According to HISS, Ga$_4$Mg$_2$Y in C2/c has an average DOS within approximately ±0.4 eV of the Fermi level of 0.334 states/eV per atom. According to vdW-DF2, a neutral missing In atom (VIn) (next to 2 As and 2 P) in As$_2$In$_5$N$_2$P in Imm2 (30-atom cell) has an average DOS within approximately ±0.4 eV of the Fermi level of 0.295 states/eV per atom.